Calculated properties

Q: What does PBEsol on r2SCAN geometries give for a Ga dopant on a Mo site in orthorhombic molybdenum mononitride (#62) (remark: not checked against measurements; the perfect host can distort, which makes this less sure)?
A: The heat of solution of gallium (references: bulk Ga and bulk Mo) is 2.04 eV.

Q: What does PBE0-D3(BJ)/SMD//B3LYP-D4 give for Si nitride Si-N bond cleavage by H2F3⁻ (Si(NHSiH3)2(NH2)-NHSiH3 cluster, aqueous phase) (3 additional explicit water molecules, 1 M etchant, associative mechanism) (remark: this method missed its lab check; the change with temperature is unreliable; probably overstates the barrier, as another protonated group would leave first; ωB97M-V's Si-N barriers are far below those from measured etch rates)?
A: The base-10 logarithm of the per-bond Eyring rate in s⁻¹ at 80 °C and an etchant concentration of 1 mol L⁻¹ is 6.6.